DFT results

We ran DFT (LDA) on the Ag4Zn5 (100) surface in I4/mmm (film thickness 4.1 Å) (remark: doubtful: it includes the strain energy of another functional's geometry) and found that its surface energy is 1.7 J/m².
When an As-on-S substitution (AsS) (site 4 of 8) in ZrSn3S8 in P3m1 (substitution level 1/24) is calculated with r²SCAN+rVV10, the net spin moment of the cell is 1 μB and the largest spin moment on one atom is 0.324 μB.
We ran GAM on the (11-20) surface of TiTaZnC in R3m (4.6 Å film) and found that its work function is 3.5 eV.
We ran DFT-HSE06 on ordered Hf0.5Ti0.5Nb2Ga3 in C2/m and found that its formation energy is -0.4 eV per atom.
When the (110) surface of Ag3Cu7 in P4mm (5.8 Å film) is calculated with DFT-HSE06 (remark: doubtful), the density of states within about 0.2 eV of the Fermi level is 0.208 states/eV per atom.
We ran PET-MAD-S 1.6+D3(BJ) (machine-learned potential) on a neutral Sb-on-Ga antisite defect (SbGa) (site 1 of 6) in Ga6P4AsSb in Pm (relative to the pure elements, supercell of 24 atoms) and found that its formation energy is 2.9 eV.
We ran DFT-r2SCAN on a neutral native Zn interstitial (Zn_i) in ordered Cd0.6Zn0.4S0.2Se0.8 in Cm (supercell size: 30 atoms) and found that its largest shift of a host atom is 0.308 Å.
We ran r²SCAN+rVV10 on RuCo2Ni in P4/mmm and found that its density of states within about 0.4 eV of the Fermi level is 0.874 states/eV per atom, its spin polarisation near the Fermi level is -28.79 % and its largest spin moment on one atom is 2.014 μB.